Simulation summary

[DFT (r2SCAN)] SnGe7P16 (Pm): cohesive energy = 3.53 eV/atom
[r2SCAN+rVV10] BiAsS₃ (P2₁/c, no. 14): cohesive energy = 3.27 eV/atom
[r2SCAN+rVV10] MnCu₄C₂S₂ (P-1, no. 2): cohesive energy = 4.87 eV/atom, states at Fermi level = 0.251 per eV per atom
[DFT (r2SCAN)] tungsten molybdenum nitride (W₂MoN₅) (Cm, no. 8): cohesive energy = 6.18 eV/atom, states at Fermi level = 0.02 per eV per atom
[r2SCAN+rVV10] FeCrTe5 (Pnnm): cohesive energy = 3.20 eV/atom
[DFT (r2SCAN)] magnesium niobium oxide (Mg₃NbO₅) (P1, no. 1), no spin: cohesive energy = 5.74 eV/atom
[r2SCAN+rVV10] cobalt aluminum selenide (CoAl₂Se₄) (P-3m1, no. 164): cohesive energy = 4.07 eV/atom
[DFT (r2SCAN)] NaBeNi₄Al₆O₁₈ (P2₁/m, no. 11): cohesive energy = 5.48 eV/atom
[DFT (r2SCAN)] zinc vanadium oxide (Zn₂V₂O₇) (P-1, no. 2): cohesive energy = 5.13 eV/atom